DFT results

formula; space group; case; functional; remark; result
α-cristobalite SiO2(101) with 4.9 single silanols per nm²; -; Ga atom (bonded to 4 Cl) of intact adsorbed Ga2Cl6, coverage 0.61 per nm²; r2SCAN+rVV10; partly dissociated, with a bond stretched by over 18%; "shortest Ga-Cl bond distance 2.12 Å; length of the longest gallium–chlorine bond 2.37 Å; vertical offset Δz from the highest non-H atom of the pre-adsorption surface 2.6 Å"
reaction SiH3Cl* → SiH3* + Cl* on Si-terminated IrSi(011) (axes b < a < c) precovered with 4.4 PF3 per nm²; -; slab cell with a surface area of 1.57 nm²; optB88-vdW//rev-vdW-DF2; "not checked against measurements; an adsorbed state may be short-lived"; reaction energy for separately adsorbed reactants and products -0.40 eV
non-crystalline Ga-Zn oxide of metal composition Ga:Zn = 1:1; -; "Ga atom (bonded to 4 O; 2.98 Å from the defect) at an O vacancy (charge 0; the missing O was bonded to 2 Ga and 1 Zn; nearest metals Zn at 1.4 Å, Ga at 1.7 Å, Ga at 3.0 Å, Ga at 3.1 Å and Ga at 3.4 Å)"; HSE06 on r2SCAN geometries; "such values missed their lab check; a learned potential made the glass; the sign means little, as η is near 1"; gallium-71 quadrupolar coupling C_Q 15.0 MHz
surface reaction HCN* → CH* + N* on aluminum-terminated D023-ZrAl3(110); -; -; r2SCAN+rVV10//rev-vdW-DF2; not checked against measurements; reaction energy for separately adsorbed reactants and products -1.13 eV
monoclinic ZrO2; P21/c; Ga on Zr's site next to Ti on Zr's site, charge 0, spin 1/2, about C1 symmetry, nucleus: O with 1 Ga at 1.92 Å, 1 Ti at 2.02 Å and 1 Zr at 2.13 Å, 2.49 Å from the atom with the most spin; PBEsol on HSE06 geometries; a lower, rearranged state exists; "a_iso(¹⁷O) -11.3 MHz; ¹⁷O dipolar hyperfine coupling T (A∥ = a_iso + 2T) -12.2 MHz; ¹⁷O quadrupolar coupling constant C_Q 3.78 MHz; Voronoi atomic spin population ρ 0.077 electrons"
amorphous Ti72C18N10; -; melt-quenched; GGA-PBEsol; a learned potential made the glass; "typical nearest-neighbour N–N separation 3.26 Å; typical nearest-neighbour distance from N to C 3.02 Å; typical nearest-neighbour distance from N to Ti 2.01 Å; typical nearest-neighbour C–C separation 3.08 Å; typical nearest-neighbour distance from C to Ti 2.06 Å; typical nearest-neighbour Ti–Ti separation 2.67 Å"
HI adsorbed on Si-terminated PtSi(011) (axes b < a < c) precovered with 6.3 I per nm²; -; slab cell with a surface area of 1.58 nm²; RPBE//rev-vdW-DF2; "the same calculation in rev-vdW-DF2 missed its lab check on clean surfaces; the surface itself rearranges"; ΔE_ads (negative for stable adsorption) 0.05 eV
outward diffusive transport of P at the mixed Si–Ti termination of Ti5Si3(0001); -; initial state: most stable subsurface site down to 2.15 Å, final state: most stable surface site, 2.1 P atoms nm⁻²; r2SCAN+rVV10 on rescaled rev-vdW-DF2 geometries; "not checked against measurements; the slab may have a lower magnetic state"; E_a (overall, without ZPE) 2.92 eV
reaction MoCp2Cl2* → Mo(cyclo[CCHCHCHCH])CpCl2* + H* on Mo(110) precovered with 11.4 H per nm²; -; slab cell with a surface area of 1.75 nm²; harmonic transition-state theory on RPBE//rev-vdW-DF2; "any barrier to entering the layer is left out; may be too fast, as any rise to the separated fragments isn't counted"; log10 γ (reaction probability per gas-phase collision with the surface, no blocking by the layer, 300 °C) -10.3
non-crystalline Ga-Zn oxide of metal composition Ga:Zn = 5:1; -; "Ga atom (neighbours O at 1.80, 1.81 and 1.87 Å; H at 1.67 Å; nearest metal Ga at 2.76 Å; 1.67 Å from the defect) at an O vacancy holding one H (charge +1; as H on metal; the missing O was bonded to 3 Ga; nearest metals Ga at 1.7 Å, Ga at 1.8 Å, Ga at 2.6 Å, Ga at 3.3 Å and Ga at 3.4 Å)"; LAK on r2SCAN geometries; "such values missed their lab check; a learned potential made the glass; includes a lasting rearrangement of the glass"; "gallium-71 quadrupolar coupling C_Q -19.2 MHz; EFG asymmetry parameter η 0.49"
MoP; P-6m2; Re migration by the vacancy mechanism, on Mo's site, paired with a vacancy of Mo; PBEsol on r2SCAN geometries; not checked against measurements; E_b(solute–vacancy), with E_b > 0 for attraction 0.11 eV
single La interstitial in low-density amorphous SiO2; -; total cell charge +2, mean over cells of the lowest-energy site; r²SCAN; the glass is a bond-switching model; "Bader partial charge of lanthanum 2.00 e; total magnetization 1 μB"